Computed values

Within HSE06+D3, ScHBrI (P63mc) is found to have a computed lowest direct bandgap of 3.430 eV.

Cs3Rb5Te4 (Pm) was studied in HISS+SOC, where its computed lowest direct bandgap equals 2.537 eV.